Computed values

Q: What does RPBE//rev-vdW-DF2 give for cyclo-CCCHCHCH adsorbed on Mo(110) (remark: the same calculation in rev-vdW-DF2 missed its lab check)?
A: The E_form using CH₄ gas and H₂ gas as references is 5.71 eV.

Q: What does r2SCAN+rVV10 give for the reaction Si-CH3 + HF → Si-F + CH4 of one molecule with one Si-CH3 bond in porous OSG low-k dielectric (SiCOH) with Si:CH3 = 3:2 (represented by Si₂₇C₁₈O₄₅H₅₄) (single representative site, Si-C length 1.83 Å, attacked Si coordination 3 O + 1 C, leaving C coordination 3 H + 1 Si, angles at C of 110, 110 and 112 deg to the bond, intact molecule beside it) (remark: the glass is a bond-switching model)?
A: The attacked-Si Bader charge is 3.15 e, the net atomic charge of the leaving C from Bader analysis is -0.77 e, the Bader charge on the F atom of the molecule is -0.79 e and the Bader effective charge of the H atom that undergoes transfer is 0.75 e.

Q: What does ωB97M-V//ωB97X-D3(BJ) give for the gas-phase reaction Hf(CH3)2Cp2 + Si(OH)(NH2)3 → Hf(OSi(NH2)3)(CH3)Cp2 + CH4 (second reactant: a molecular model of a silanol on nitride; surface modeled: silicon nitride)?
A: The Eckart tunneling coefficient of the highest-lying transition state at 100 °C is 1.3, the Eckart tunneling coefficient of the highest-lying transition state at 200 °C is 1.2, the Eckart tunneling coefficient of the highest-lying transition state at 300 °C is 1.1 and the Eckart tunneling coefficient of the highest-lying transition state at 400 °C is 1.1.

Task: estimate the PBE0-D3(BJ)/SMD//B3LYP-D4 result for the aqueous cleavage of the Si-N bond of Si(NH2)2(OH)-NH2 (a cluster model of silicon nitride) by HF2⁻ (3 further explicit waters, etchant at 1 mol/L, associative path) (remark: this method missed its lab check; the change with temperature is unreliable; ωB97M-V's Si-N barriers are far below those from measured etch rates).
Answer: decadic logarithm of the Eyring–Polanyi rate per bond in s⁻¹ at 80 °C with etchant at 1 mol dm⁻³ 5.7

Task: estimate the ωB97M-V/SMD//B3LYP-D4 result for the aqueous cleavage of the Si-O bond of Si(OSiH3)2F-OSiH3 (a cluster model of SiO2) by NH3 (3 further explicit waters, etchant at 1 mol/L, associative path) (remark: this method missed its lab check).
Answer: ΔG(INT3, adduct) vs. separated reactants at 25 °C 65.3 kJ mol⁻¹, free energy of the adduct INT4 relative to the isolated reactants at 25 °C 65.1 kJ mol⁻¹ and Gibbs free energy of the product complex relative to the separated reactants at 25 °C 35.5 kJ mol⁻¹

Q: What does optB88-vdW//r2SCAN+rVV10 give for the reaction O-H* + HfI4 → O-HfI3* + HI at a full inhibitor layer of trimethoxy(propyl)silane (bound by Si(nPr)(OMe)3 + H* → SiC5H13O2* + CH4O; 2.5 per nm²), less one molecule per cell, on a-HfO₂ slab with 6.7 surface OH per nm² (A = 1.19 nm² per cell) (remark: not checked against measurements; from a constrained structure, not a true saddle; one patch of a glass that a learned potential made; the constraint may raise the top; the true top may be higher)?
A: The saddle-point energy relative to the isolated reactants is -0.47 eV, the activation energy E_a referenced to the adsorbed state is 1.07 eV and the ΔE_TS, inhibited minus uninhibited surface, each at its best site is 1.51 eV.

Task: estimate the detailed balance with unit sticking on optB88-vdW//rev-vdW-DF2 result for CH₃NCCH₂* on the Si-terminated RhSi(011) surface (MnP structure type, axes b < a < c) (remark: the same calculation in rev-vdW-DF2 missed its lab check on binding energies).
Answer: log10 k_des (s⁻¹) at 200 °C -3.5, log10 k_des (s⁻¹) at 300 °C 0.4 and log10 k_des (s⁻¹) at 400 °C 3.1

Q: What does r2SCAN meta-GGA give for the N interstitial in cubic diamond (carbon) (q = +1)?
A: The N self-force constant along the softest principal axis is 10.1 eV/Å², the N self-force constant in the principal direction of intermediate stiffness is 63.0 eV/Å² and the on-site force constant of N along the stiffest direction is 110 eV/Å².

Q: What does LAK on r2SCAN geometries give for an In atom (bonded to 6 O at 2.10 to 2.39 Å) in a-InGaO (In:Ga = 2:1) (defect-free quenched configuration #1) (remark: such values missed their lab check, which had only other elements; a learned potential made the glass)?
A: The indium-115 quadrupolar coupling C_Q is -141 MHz.

Task: estimate the LAK on r2SCAN geometries result for an O vacancy (charge +1; the missing O was bonded to 1 In, 1 Ga and 1 Zn; nearest metals Ga at 1.7 Å, Zn at 2.0 Å, In at 2.1 Å, In at 3.2 Å and Zn at 3.5 Å) in amorphous In-Ga-Zn oxide (In:Ga:Zn = 2:3:1) (remark: not checked against measurements; a learned potential made the glass; this form is never the stable one in HSE06).
Answer: rms EPR linewidth ΔB_rms (whole pattern, In, Ga and H hyperfine structure) 574.1 mT, rms EPR linewidth ΔB_rms (whole pattern, In, Ga and H hyperfine structure, top-contributing nucleus left out) 22.0 mT and spin participation number divided by the number of atoms in the cell (N ≈ 170) 0.028

Q: What does r2SCAN with semicore states give for an O atom (bonded to 1 In, 1 Ga and 1 Zn at 1.86 to 2.10 Å) in amorphous InGaZnO4 (defect-free, quenched sample 1) (remark: such values missed their lab check; a learned potential made the glass)?
A: The ¹⁷O quadrupolar coupling constant C_Q is 4.31 MHz.

Task: estimate the r2SCAN meta-GGA result for an O atom (bonded to 2 In and 2 Zn at 2.01 to 2.21 Å) in a-InZnO (In:Zn = 1:1) (defect-free quenched configuration #4) (remark: such values missed their lab check; a learned potential made the glass).
Answer: ¹⁷O quadrupolar coupling constant C_Q -1.07 MHz and η (EFG) 0.77

Task: estimate the DFT (PBEsol) result for rutile TiO2 with 1 Be for Ti and 2 Sb for Ti in 8 formula units (lowest arrangement found, stress-free, space group P1, the ideal rutile cell's axes a ≤ b) (remark: not checked against measurements; the rutile cell is partly reconstructed; the cell is polar, so this may be a frozen ferroelectric's response; undoped rutile TiO2 comes out much too soft; includes local shifts around the defects).
Answer: formal-charge ionic polarization 29.4 μC/cm2

Task: estimate the BEEF-vdW on rev-vdW-DF2 geometries result for an ordered monolayer of the thiol C18H38S (R-SH → RS* + H*, R = octadecyl, H* on a surface anion) on bare wurtzite ZnO(10-10) (4.47 × 10¹⁴ molecules/cm², 3 per cell) (remark: this kind of calculation missed its lab check; such changes were mostly too negative).
Answer: surface-dipole contribution to the work function change on coating (vacuum-level step, no band bending) -0.50 eV

Task: estimate the rev-vdW-DF2 result for the reaction Cu(acac)2* → Cu(acac)* + acac* on Al-terminated θ-CuAl2(001) precovered with 10.9 O per nm² (1.83 nm² cell, acac: acetylacetonate) (remark: this method missed its lab check on clean surfaces' barriers; the surface itself rearranges; the layer rearranges into a lower form than its reference; an adsorbed state may be short-lived; it may split as it lands; the layer has a lower arrangement that the search missed; counts from the reactant's rearranged layer; the top may be too high, as its layer is in a higher form than the reactant's; only an estimate, as no saddle converged; further bonds break past the saddle).
Answer: activation barrier relative to the adsorbed reactant 0.06 eV

Q: What does optB88-vdW//rev-vdW-DF2 give for NHNH_ads on iridium (111) (remark: the same calculation in rev-vdW-DF2 missed its lab check on binding energies)?
A: The Gibbs adsorption energy within the harmonic approximation at 200 °C and 10 Pa is -0.75 eV, the Gibbs adsorption energy within the harmonic approximation at 300 °C and 10 Pa is -0.49 eV and the Gibbs adsorption energy within the harmonic approximation at 400 °C and 10 Pa is -0.23 eV.

Q: What does r2SCAN meta-GGA give for Al (aluminum) [No. 225] ([221] tensile deformation with full transverse and shear relaxation)?
A: The transverse strain ε_⊥ orthogonal to [11̄0] and the load under an applied tensile strain of 15% is -5.5 %.

Q: What does ωB97M-V//r2SCAN+rVV10 with a CCSD(T) cluster correction give for the reaction GeH4(g) + Cl* → H* + GeH3Cl(g) (exchange with a surface group; the two bonds swap partners) at a surface Si atom on Cl-terminated Si(001)-(2×1) under +1.5% in-plane strain (A = 2.44 nm² per surface cell) (remark: not checked against measurements)?
A: The E_a (relative to the adsorbed state) is 1.72 eV, the energy of the transition state above the separated reactants is 1.57 eV, the E_b,rev referenced to the adsorbed products is 1.54 eV and the E_a,overall incl. desorption (largest energy increase from any state to a later one) is 1.72 eV.

Q: What does optB88-vdW//rev-vdW-DF2 give for SiH₃N(CH₃)₂(ads) → N(CH₃)₂(ads) + SiH₃(ads) on Si-terminated t-MoSi₂(112) (remark: the same calculation in rev-vdW-DF2 missed its lab check)?
A: The activation barrier relative to the adsorbed reactant is 0.47 eV and the transition-state energy relative to the gas-phase reactant is -0.83 eV.

Task: estimate the HISS result for V_O in a-In-Ga-Zn-O (In:Ga:Zn = 2:1:2) (simulation cell of 161 atoms, sample ID 4, Fermi level at the conduction band bottom, energies vs. ½O₂) (remark: a learned potential made the glass; not checked against measurements; corrected for the glass's own relaxation).
Answer: formation energy of the most favorable site in the +2 charge state 2.60 eV

Q: What does ωB97M(2) with measured sublimation enthalpies give for the reaction 1/3 Ru3(CO)12(g) + 4 N2O(g) → Ru(s) + 4 CO2(g) + 4 N2(g) (remark: the same calculation in ωB97M-V missed its lab check)?
A: The Δ_rH(298 K) is -12.68 eV.

Task: estimate the r2SCAN+SOC result for GaPd₂Ca₂ [No. 15] (crystal structure from r²SCAN, cell edges b, c, a in order of increasing length).
Answer: ρλ (constant λ, from direction-averaged σ) 35.7 ×10⁻¹⁶ Ω m²

Task: estimate the r2SCAN+rVV10//rev-vdW-DF2 result for the reaction CO2* → CO* + O* on Ni-terminated δ-Ni2Si(100) (axes b < a < c) (remark: not checked against measurements).
Answer: ΔE_rxn (species adsorbed separately) -0.96 eV

Q: What does CCSD(T)//ωB97X-D3(BJ) give for the gas-phase silylation AlH(CH3)2 + SiH4 → Al(SiH3)(CH3)2 + H2 (remark: not checked against measurements)?
A: The enthalpy change from reactants to products at 298 K is 10.8 kJ mol⁻¹.

Q: What does HSE06 on r2SCAN geometries give for an O atom (neighbours Zn at 1.93 Å (which has 4 O), In at 2.08 Å (5 O), In at 2.30 Å (6 O); 2.66 Å from the defect) at an O vacancy (charge +1; the missing O was bonded to 3 In; nearest metals In at 2.0 Å, In at 2.0 Å, In at 2.3 Å, Zn at 3.4 Å and Zn at 3.5 Å) in a-InZnO (In:Zn = 5:1) (remark: not checked against measurements; a learned potential made the glass; it may ionize in a larger cell; this form is never the stable one in HSE06)?
A: The isotropic component of the ¹⁷O hyperfine tensor is -53.6 MHz, the ¹⁷O HFC tensor principal value of least magnitude is -42.1 MHz, the ¹⁷O hyperfine tensor eigenvalue of second-largest magnitude is -43.2 MHz and the principal ¹⁷O hyperfine coupling constant of largest magnitude is -75.5 MHz.

Task: estimate the r2SCAN+rVV10 result for pseudomorphic Al on Nb(100).
Answer: pseudomorphic strain of the layer relative to its own face-centred cubic (100) plane (positive when stretched) 16.8 % and pseudomorphic biaxial strain against a bcc (100) layer at unchanged atomic volume (positive if stretched) 4.0 %

Q: What does r2SCAN meta-GGA give for a pair made of a C-for-Si substitution and a Hf-for-Si substitution in quartz (silicon dioxide) [No. 154] (charge 0, C1 symmetry, local vibrational mode: the 5th highest of 5, mostly of atoms other than the defect's C, in a phonon gap) (remark: the structure may be metastable in r2SCAN; may lie within the host's longitudinal optical band)?
A: The fraction of the mode's kinetic energy on one O atom 1.42 Å from the defect C atom is 0.33, the fraction of the mode's kinetic energy on one O atom 1.40 Å from the defect C atom is 0.26, the normalised kinetic energy distribution (KED) weight of the Si atom contributing more to the mode out of 2 nearby is 0.14, the modal KE fraction (nearby Si, lower value of 2) is 0.14, the fraction of the mode's kinetic energy on one O atom 1.36 Å from the defect C atom is 0.03 and the fraction of the mode's kinetic energy on one O atom 1.39 Å from the defect C atom is 0.03.

Task: estimate the PBE0-D3(BJ)/SMD//B3LYP-D4 result for the process HCl + Ge(OH)₃(SGeH₃) → GeCl(OH)₃ + SH(GeH₃) in the aqueous phase (1 M undissociated species in pure water, implicit solvent only) (remark: checked against only a few measurements).
Answer: Gibbs free energy change for the reaction at 25 °C -22.6 kJ mol⁻¹

Task: estimate the scalar-relativistic PBE0 result for an isolated pair of neutral Y and Rh atoms (lowest electronic state found, relative to the separate atoms) (remark: not checked against measurements).
Answer: energy relative to the separated atoms at R = 0.3 Å 10477.1 eV, energy relative to the separated atoms at R = 0.35 Å 7119.8 eV, energy relative to the separated atoms at R = 0.4 Å 5053.4 eV, energy relative to the separated atoms at R = 0.45 Å 3545.5 eV, energy relative to the separated atoms at R = 0.5 Å 2553.0 eV and energy relative to the separated atoms at R = 0.6 Å 1436.9 eV

Q: What does PBE0-D3(BJ)//ωB97X-D3(BJ) give for the gas-phase dissociative ionization e⁻ + SiBrI → SiBr + I⁺ + 2 e⁻ (remark: not checked against measurements)?
A: The E_th (thermochemical, 0 K) is 13.30 eV.

Task: estimate the RPBE-D3//r2SCAN+rVV10 result for H2 adsorbed on hydroxylated rutile SnO2(110), with 4.7 terminal OH and 4.7 bridging OH per nm² (coverage 0.78 per nm², intact) (remark: not checked against measurements; depends on the slab's thickness).
Answer: binding energy to the surface (negative if bound) -0.08 eV

Task: estimate the ωB97M-V/SMD//B3LYP-D4 with no outer waters and a literature proton hydration energy result for the aqueous equilibrium [Fe(C2H7NO)(H2O)5]³⁺ ⇌ [Fe(C2H6NO)(H2O)4]²⁺ + H2O + H⁺ (ligand, in any protonation state: ethanolamine) (remark: this method missed its lab check; the method's mean absolute error on like measurements is 4.1 log units).
Answer: −log K_a at 25 °C -3.7 and standard Gibbs free energy change for the reaction at 25 °C -21.1 kJ mol⁻¹